Mo at the Σ3 (111)[1-10] symmetric tilt grain boundary in bcc W, substituting on the most open W site, one solute atom per 0.70 nm² by r2SCAN meta-GGA (remark: this method missed its lab check) => E_seg relative to a substitutional site in bulk W (negative if bound) -0.08 eV